Simulation summary

Within r²SCAN+rVV10, Ca2Zn3Bi4 in Cmce is found to have a resistivity–mean free path product along the worst axis of 87.6 ×10⁻¹⁶ Ω m².
PdGa4 in P-421c was studied in r2SCAN meta-GGA, where its absolute value of the nuclear quadrupole coupling constant of gallium equals 22.4 MHz and its frequency of the uppermost Ga NQR line equals 12.1 MHz.